Simulation summary

Crystal, Space group, measured, Method, Modulus of rigidity (G) [GPa], Young's modulus (Y) [GPa]
hexagonal IrRe7, P-6m2, -, r²SCAN, 210, 535
tetragonal BiAg2Li4Sb, P-4m2, -, r2SCAN+rVV10, 22, 57
W, Im-3m, "shear modulus 150 GPa (soft), Young's modulus 407 GPa (wire)", r²SCAN, 162, 416
TaGaAl2, I4/mmm, -, GGA-PBEsol, 106, 254
tetragonal Bi3Ga8Sb5, P-4, -, r2SCAN+rVV10, 31, 77
ZrVO3, R3c, -, r2SCAN+U, 70, 185
monoclinic Zr4C3, C2/m, -, GGA-PBEsol, 129, 313
LaScSiO, P4/nmm, -, r²SCAN, 31, 81